Calculated properties

orthorhombic CaCdAsI [Pmm2], uniaxially strained by +3% along [001], zero transverse strain; DFT (PBEsol); calculated minimum direct energy gap 1.334 eV
inverse perovskite LiBaH3; PBE0@PBE; calculated minimum direct energy gap 4.189 eV
cristobalite-type BPO4 [I-4], uniaxially strained by +1% along [100], zero transverse strain; DFT (PBE); calculated minimum direct energy gap 7.310 eV
AlB2N3 [P63mc], +0.5% biaxial strain in the (0001) plane; DFT (LDA); calculated minimum direct energy gap 5.000 eV
Ag3CuBr4 [R-3m], on the lattice of Ag3CuCl4; PBE+D3(BJ); calculated minimum direct energy gap 0.267 eV
TiSi6C7 [R3m]; rSCAN; calculated minimum direct energy gap 1.680 eV
hexagonal RbCa4AsO3 [P-6m2], uniaxially strained by -0.8% along [0001]; AM05; calculated minimum direct energy gap 1.806 eV
tetragonal Sc3InN4 [P4/mmm]; GW (G₀W₀@PBE); calculated minimum direct energy gap 1.220 eV